Simulation summary

Crystal  Case  Theory  Remark  Common logarithm of the uptake rate on the bare SiGe surface normalized to that on Al2O3 (lower limit, 400 °C)  Common logarithm of the uptake rate on the bare SiGe surface normalized to that on Al2O3 (lower limit, 500 °C)  Common logarithm of the uptake rate on the bare SiGe surface normalized to that on Al2O3 (lower limit, 600 °C)  Upper limit of log10(uptake rate on bare SiGe / uptake rate on Al2O3) at 400 °C  Upper limit of log10(uptake rate on bare SiGe / uptake rate on Al2O3) at 500 °C  Upper limit of log10(uptake rate on bare SiGe / uptake rate on Al2O3) at 600 °C
bare Si0.5Ge0.5(100), with buckled dimers (p(2×2)) versus amorphous Al2O3 with 7.2 OH per nm²  initial uptake of SiH2Cl2 with no inhibitor, precursor at 10 Pa  transition-state theory on optB88-vdW//r²SCAN+rVV10 (no better than guessing on published processes)  r2SCAN+rVV10 missed its lab check on sticking probabilities; first steps on ideal surfaces, not a film's selectivity; one patch of a glass that a learned potential made; the limits are for a further step that takes 1 s or no time; the slab has a lower form; this approach missed its lab check on selectivity; uptake on Al2O3 may be too high; uptake on bare SiGe may be too low  -3.8  -5.1  -6.0  -2.8  -2.7  -2.5